First-principles data

interstitial Cl in amorphous InGaZnO4, Fermi level at the conduction band minimum, against ½Cl2 | DD-PBE0 (remark: a learned potential made the glass; not checked against measurements) | standard deviation over sites of the formation energy (charge -1): 0.48 eV